{"formula": "Pd(111) on Sn-ended CaSnO3(010) (orthorhombic perovskite structure)", "xc": "r²SCAN+rVV10", "interfacial distance [Å]": 1.97}